Simulation summary

Formula; Symmetry; System; Theory; Result
rhombohedral SiC3; R3m; under biaxial strain of +1.5% in the (0001) plane, other dimensions fixed; GFN1-xTB (tight binding); theoretical bandgap 2.28 eV
trigonal tantalum tungsten molybdenum phosphide TaWMoP3; P3m1; +3% uniaxial deformation along [0001]; PET-MAD-S 1.6 (machine-learned potential); volume 15.0 Å³ per atom